HSE06 run on AgZnVO4, (100) thin film, about 8 Å thick, with sulfur in place of the outermost oxygen finished: ionization energy = 7.1 eV
r2SCAN+D4 run on ordered GaSe0.5S0.5 (Cm, monoclinic), two-dimensional (2D) nanosheet, number of layers: 1 (remark: doubtful) finished: ionization energy = 6.2 eV
r2SCAN run on Ag2B2SSe3 (100) (C2, monoclinic), thickness t = 9.0 Å finished: ionization energy = 5.9 eV
LDA run on Nb2W2O11 (R-3m, rhombohedral), two-dimensional (2D) nanosheet, number of layers: 1 finished: ionization energy = 9.2 eV
r2SCAN+D4 run on AgGa2AsSe2 (100) (I-4m2, tetragonal), thickness t = 4.0 Å finished: ionization energy = 4.5 eV
HSE06 run on Mg3Zn3S5Se (010) (Cm, monoclinic), thickness t = 11.8 Å finished: ionization energy = 6.7 eV
PBEsol run on Al3BNP3 (Cm), (010) surface, 3.5 Å film finished: ionization energy = 5.8 eV
HISS run on TaCo2Al (110) (Fm-3m, cubic), thickness t = 4.2 Å finished: ionization energy = 5.1 eV